{"formula": "monoclinic ScO(OH)·H₂O", "sg": "P2₁", "observed": "Sc(OH)3 (Im-3): density 2.65 g/cm³", "xc": "r2SCAN meta-GGA", "theoretical density [g/cm3]": 2.40, "energy above the convex hull of competing phases [meV per atom]": 25, "E_coh [eV/atom]": 4.83}
{"formula": "monoclinic Ho₂ZnTiO₆", "sg": "P2₁/c", "xc": "DFT (PBEsol)", "high-frequency dielectric constant ε∞": 5.41, "lowest optical phonon frequency at Γ [cm-1]": 44, "highest zone-centre phonon wavenumber with the longitudinal-optical (LO) correction [cm-1]": 706, "mean wavenumber of the polar vibrational modes [cm-1]": 103}
{"formula": "YRh3C", "sg": "Pm-3m", "xc": "r2SCAN meta-GGA", "width of the photon-energy range with indefinite permittivity [eV]": 0.00, "C*": 6, "color coordinate L*": 80, "CIELAB red–green component": -6, "CIE b*": 2, "plasma energy (minimum over polarisation directions) [eV]": 1.97}
{"formula": "KVO2F2", "sg": "P21/m", "xc": "r2SCAN+rVV10", "formation energy [eV/atom]": -2.87}